With SOGGA, we obtain for LaCoNiGa5 in Imm2 a N(E) within ~0.4 eV of EF of 0.420 states/eV per atom.